orthorhombic CaCoAlO4 (space group #62), (100) surface, no spin
functional: r2SCAN
surface formation energy: 1.54 J m⁻²

rhombohedral Mg2NiN2 (space group #166), (0001) surface
functional: r2SCAN+rVV10
surface formation energy: 1.12 J m⁻²

tetragonal RbNi2P4 (space group #139), (101) surface, no spin
functional: PBEsol
surface formation energy: 0.65 J m⁻²

tetragonal NiZnP (space group #129), (211) surface, no spin
functional: r2SCAN
surface formation energy: 1.04 J m⁻²

monoclinic Zr4N5H (space group #8), (001) surface
functional: PBEsol
surface formation energy: 1.09 J m⁻²

rhombohedral Ga16Al15Si2As31 (space group #160), (01-12) surface
functional: r2SCAN
surface formation energy: 0.97 J m⁻²

orthorhombic Y2CdGa3Ge (space group #65), (171) surface
functional: r2SCAN
remark: perhaps lowered by a distortion
surface formation energy: 0.88 J m⁻²

trigonal ordered Ge0.125Si0.875C (space group #156), (10-10) surface
functional: r2SCAN
surface formation energy: 2.49 J m⁻²

monoclinic Hf2ZrTa2Fe2Os5Ir3Al5 (space group #5), (301) surface, no spin
functional: r2SCAN
surface formation energy: 2.85 J m⁻²

cubic Li3VO4 (space group #215), (100) surface
functional: r2SCAN+rVV10
surface formation energy: 1.15 J m⁻²

tetragonal Cu2AsO4 (space group #141), (101) surface
functional: r2SCAN
surface formation energy: 0.69 J m⁻²

BiInTeO6 (space group P312), (11-22) surface
functional: r2SCAN+rVV10
surface formation energy: 1.08 J m⁻²

tetragonal SrZnPF (space group #129), (114) surface
functional: r2SCAN
surface formation energy: 0.79 J m⁻²

monoclinic B14As3P11 (space group #5), (001) surface
functional: r2SCAN+rVV10
surface formation energy: 2.30 J m⁻²

monoclinic ordered Ge0.2Si0.8C (space group #4), (101) surface
functional: r2SCAN
surface formation energy: 2.67 J m⁻²

cubic Tb4MgNi (space group #216), (111) surface, no spin
functional: r2SCAN
surface formation energy: 1.04 J m⁻²

rhombohedral LiAuSc6I12 (space group #148), (4-3-11) surface
functional: r2SCAN+rVV10
surface formation energy: 0.32 J m⁻²

hexagonal Ca4CuAsS3 (space group #194), (11-20) surface
functional: r2SCAN
surface formation energy: 0.99 J m⁻²

Cu2ThTi2O7 (space group P42212), (113) surface
functional: r2SCAN
surface formation energy: 0.96 J m⁻²

monoclinic Ca3Y2GeS4 (space group #12), (40-1) surface
functional: r2SCAN
surface formation energy: 0.68 J m⁻²

TiW4C5 (space group R-3m), (01-18) surface
functional: r2SCAN
surface formation energy: 3.58 J m⁻²

triclinic Mg11CdSb6N18 (space group #1), (1-21) surface
functional: r2SCAN
surface formation energy: 1.50 J m⁻²

Sn2TeS (space group P21/m), (001) surface
functional: r2SCAN+rVV10
remark: perhaps lowered by a distortion
surface formation energy: 0.39 J m⁻²

Lu12Zr11PO41N (space group P1), (10-1) surface
functional: r2SCAN
surface formation energy: 1.08 J m⁻²

tetragonal ZrW4Cu (space group #129), (001) surface
functional: r2SCAN
surface formation energy: 1.85 J m⁻²

Rb2MgZn2Si2H10 (space group C2/m), (110) surface
functional: r2SCAN
surface formation energy: 0.18 J m⁻²

Cs2Nd2Se3S (space group R-3m), (02-21) surface
functional: r2SCAN+rVV10
surface formation energy: 0.58 J m⁻²

trigonal Pt3AgSn6 (space group #164), (10-11) surface
functional: r2SCAN
remark: perhaps lowered by a distortion
surface formation energy: 0.51 J m⁻²

orthorhombic Cs2MgSe2 (space group #72), (010) surface
functional: r2SCAN+rVV10
surface formation energy: 0.22 J m⁻²

hexagonal Ta4Bi2P3 (space group #194), (0001) surface
functional: r2SCAN+D4
surface formation energy: 0.16 J m⁻²

triclinic Dy15AsO24 (space group #1), (10-1) surface
functional: r2SCAN
surface formation energy: 1.11 J m⁻²

tetragonal BaSc2O (space group #115), (001) surface
functional: r2SCAN
surface formation energy: 0.21 J m⁻²